Calculated properties

Calculations on the initial uptake of tetrakis(ethylmethylamido)hafnium with no inhibitor on Cu(100) (clean) vs. a-SiO2 (4.1 OH nm⁻²) (P_prec = 10 Pa) with transition-state theory on rev-vdW-DF2//r²SCAN+rVV10 (no better than guessing on published processes) (remark: this method missed its lab check on sticking probabilities; first steps on ideal surfaces, not a film's selectivity; one patch of a glass that a learned potential made; the limits are for a further step that takes 1 s or no time; the slab has a lower form; this approach missed its lab check on selectivity; uptake on Cu(100) may be too high; uptake on SiO2 may be too high) yield a lower limit of log10 of the uptake-rate ratio Cu(100)/SiO2 at 250 °C of -2.8 and a lower limit of log10 of the uptake-rate ratio Cu(100)/SiO2 at 350 °C of -3.8.